Calculated properties

Q: What does DFT (LDA) give for Sc4AsP2Bi in P2/m?
A: The D(E) averaged from about 0.4 eV below to about 0.4 eV above E_F is 0.234 states/eV per atom.

Q: What does DFT-r2SCAN give for TiCo4Ga in F-43m (on the lattice of LuCo4Ga) (remark: doubtful; without LO-TO splitting)?
A: The ω_max(Γ) is 326 cm^-1.

Q: What does DFT-r2SCAN give for Rb2Li2Cd2Se3S in C2, no. 5?
A: The volume per atom is 26.5 Å^3/atom.

Task: estimate the vdW-DF3-opt2 result for Cs2H2FCl3 in Fmm2, no. 42.
Answer: volume per atom 26.9 Å^3/atom

Q: What does DFT-PBEsol give for Cs2WO2S2 in C2/c, no. 15?
A: The lowest zone-centre optic mode frequency (negative when imaginary) is 24.31 cm^-1, the relative permittivity ε_r (electronic contribution, averaged over directions) is 3.336 and the static refractive index n(0) averaged over directions is 1.827.

Task: estimate the SevenNet-l3i5 (machine-learned potential) result for W3Nb in Ama2, no. 40.
Answer: lowest zone-centre optic mode frequency (negative when imaginary) 87.24 cm^-1

Task: estimate the DFT-r2SCAN result for Cs2ScCl5 in P4/mmm, no. 123.
Answer: formation energy from the elements -2.44 eV atom⁻¹

Q: What does DFT-HSE06 give for 2H-WTe2 in P6_3/mmc, no. 194 (+2% uniaxial strain along [0001])?
A: The theoretical E_g^dir is 1.373 eV.

Q: What does DFT-r2SCAN give for W4Nb3Mo in Cm?
A: The D(E) averaged from about 0.2 eV below to about 0.2 eV above E_F is 0.465 states/eV per atom.

Q: What does GW (G0W0 from HSE06) give for SrTiSi2O7 in Cmcm, no. 63 (+0.75% uniaxial strain along [001])?
A: The theoretical E_g^dir is 7.457 eV.

Q: What does DFT (LDA) give for ZnPS3 in R-3, no. 148?
A: The volume per atom is 18.5 Å^3/atom.

Task: estimate the DFT-HSE06 result for CdLa2PbO6 in R3, no. 146.
Answer: theoretical band gap 2.76 eV

Q: What does DFT-r2SCAN give for AgZnVO4 in I-4 (+1.6% biaxial strain in the (100) plane, other dimensions held)?
A: The energy difference ΔE with respect to the unstrained lattice is 3.396 meV per atom and the average of the two in-plane principal stresses (tension taken as positive) is 2.157 GPa.

Q: What does DFT-r2SCAN give for CaTe in P6_3/mmc, no. 194 (+1.5% uniaxial strain along [1-100])?
A: The lowest zone-centre optic mode frequency (negative when imaginary) is 83.75 cm^-1, the κ_l,avg (300 K) is 4.621 W/m·K, the 300 K lattice thermal conductivity (LTC) transverse to the c axis is 4.341 W/m·K, the c-axis component of the lattice thermal conductivity tensor at 300 K is 5.180 W/m·K and the mean κ_lat of the monoisotopic crystal at T = 300 K is 4.757 W/m·K.

Task: estimate the r²SCAN+D3(BJ) result for TaMoRu3Ag3 in P-6m2, no. 187.
Answer: D(E) averaged from about 0.2 eV below to about 0.2 eV above E_F 0.777 states/eV per atom

Q: What does DFT-HSE06 give for MgZrZn2 in P4/mmm?
A: The volume per atom is 18.1 Å^3/atom.